Calculated properties

initially clean m-HfO₂(1̄11) carrying 10.7 added HBr per nm², recoil ejection of H3O from the surface, H₃O with no covalent bonds to the surface and its O 1.57 Å below the highest atom, kicked as a whole along the outward normal with 6.125 eV, 1.31 nm² cell, 0 K, single trajectory
functional: r2SCAN molecular dynamics
outward normal displacement Δz of H₃O at 6.71 fs: 0.53 Å
outward normal displacement Δz of H₃O at 13.71 fs: 1.05 Å
outward normal displacement Δz of H₃O at 20.67 fs: 1.56 Å
outward normal displacement Δz of H₃O at 27.59 fs: 2.04 Å
outward normal displacement Δz of H₃O at 34.38 fs: 2.51 Å
outward normal displacement Δz of H₃O at 42.41 fs: 3.03 Å